Calculations on an O atom (bonded to 2 Ga and 1 Zn at 1.82 to 2.01 Å) in amorphous oxide with a metal composition of In:Ga:Zn = 2:1:2 (quenched structure 5, no defects) with DFT-r2SCAN (remark: such values missed their lab check; a learned potential made the glass) yield a nuclear quadrupole coupling constant C_Q of ¹⁷O of 5.56 MHz and an electric-field-gradient (EFG) asymmetry η of 0.26.
With DFT-r2SCAN, we obtain for an O atom (bonded to 3 Zn; 2.98 Å from the defect) at an O vacancy holding one H (charge -1; as H on metal; the missing O was bonded to 5 Zn; nearest metals Zn at 2.0 Å, Zn at 2.0 Å, Zn at 2.2 Å, Zn at 2.4 Å and Zn at 2.5 Å) in amorphous Ga-Zn oxide (Ga:Zn = 1:5) (remark: such values missed their lab check; a learned potential made the glass; it may ionize in a larger cell; metals trap two of the electrons, and in HSE06 such forms are almost never as stable as charge +1) a nuclear quadrupole coupling constant C_Q of ¹⁷O of 3.33 MHz and an electric-field-gradient (EFG) asymmetry η of 0.23.
With HSE06 on r2SCAN geometries, we obtain for an O atom (bonded to 1 Ga and 2 Zn; 3.63 Å from the defect) at interstitial H (charge +1; as a hydroxyl; nearest metals Ga at 2.2 Å, Zn at 2.3 Å, Zn at 2.3 Å, Zn at 2.7 Å and Zn at 2.8 Å) in amorphous oxide with a metal composition of In:Ga:Zn = 1:3:6 (remark: such values missed their lab check; a learned potential made the glass; includes a lasting rearrangement of the glass) a nuclear quadrupole coupling constant C_Q of ¹⁷O of 5.73 MHz.
Calculations on an O atom (bonded to 4 In; 3.55 Å from the defect) at an O vacancy holding two H (charge +2; as one H on metal and a hydroxyl; the missing O was bonded to 4 In; nearest metals In at 2.1 Å, In at 2.1 Å, In at 2.4 Å, In at 2.6 Å and In at 3.5 Å) in In2O3 in the amorphous state with HSE06 on r2SCAN geometries (remark: such values missed their lab check; a learned potential made the glass) yield a nuclear quadrupole coupling constant C_Q of ¹⁷O of 2.02 MHz.